Simulation summary

We ran r2SCAN+rVV10 on Pt9Si2As6 (Fm-3m) and found that its cell volume per atom is 19.0 Å³/atom.

When Mg4HfRh6As6 (Im-3m) is calculated with r2SCAN meta-GGA, the cell volume per atom is 16.3 Å³/atom.

We ran r2SCAN+rVV10 on ScSbO4 (I4_1/a) and found that its cell volume per atom is 11.7 Å³/atom.

When Ac2ScAlO6 (R-3) is calculated with r2SCAN meta-GGA, the cell volume per atom is 12.6 Å³/atom.

When TiV5C6 (C2/m) is calculated with r2SCAN meta-GGA, the cell volume per atom is 9.1 Å³/atom.

When Ga2GeO5 (Pnnm) is calculated with HSE06 hybrid DFT, the cell volume per atom is 12.3 Å³/atom.

We ran r2SCAN meta-GGA on Hf2MnCo5B2 (P4/mbm) and found that its cell volume per atom is 11.3 Å³/atom.

We ran r2SCAN+U+rVV10 on Tl2W2O7 (P-1) and found that its cell volume per atom is 15.4 Å³/atom.